1. rhombohedral Rb$_2$NaRh$_3$F$_{12}$ (space group R-3m): r2SCAN splitting of the top two valence bands 0.00 eV